Computed values

Crystal, Symmetry, System, Method, B0 [GPa]
HfFeNiSi2, "I-4m2, #119", -, PBEsol, 200
CdHg2S2Se, "R3m, #160", -, PBEsol, 57
Pt5Li, "P4/mmm, #123", -, PBEsol, 141
SrPtGa, "P213, #198", -, MACE-MPA-0 (machine-learned potential), 54
NaErO2, "I41/amd, #141", -, MACE-MPA-0 (machine-learned potential), 98
Hf3Co8Au, "R3m, #160", -, MACE-MPA-0 (machine-learned potential), 180
K2Li2HfS4, C2/m, on the lattice of K2Li2HfSe4, PET-OMAD-S+D3(BJ) (machine-learned potential), 22
Mg3Hg3S4Se2, P3m1, -, PBEsol, 55
Mn3Si, "Pm-3m, #221", -, PET-OMat-S (machine-learned potential), 106
IrRh6Cd, "P4/mmm, #123", in the IrRh6Zn lattice, HSE06, 319
DyCu2Pb, "Fm-3m, #225", -, MACE-MPA-0 (machine-learned potential), 69
Cd2HgZnS4, "R3m, #160", -, MACE-MPA-0 (machine-learned potential), 53
Fe2AlGe, "I4/mmm, #139", -, PET-OMat-S (machine-learned potential), 177
NbRh2, "Fd-3m, #227", in the NbCo2 lattice, HSE06, 641
MgZn3SeSTe2, Cm, -, MACE-MPA-0 (machine-learned potential), 47
ScCr2AlO6, "R3, #146", -, PBEsol, 224